two hydrogen atoms substituting for one oxygen atom in a low-density amorphous InGaZnO$_{4}$ model (5.24 g/cm³), average over sites
functional: HSE06 + transition-state theory with r²SCAN prefactors
remark: a learned potential made the glass; not checked against measurements
log10 of the lowest-barrier hop's rate per second (charge 0, H moves among the metals, at 100 °C): 2.7
log10 of the lowest-barrier hop's rate per second (charge 0, H moves among the metals, at 250 °C): 5.6
log10 of the lowest-barrier hop's rate per second (charge 0, H moves among the metals, at 400 °C): 7.2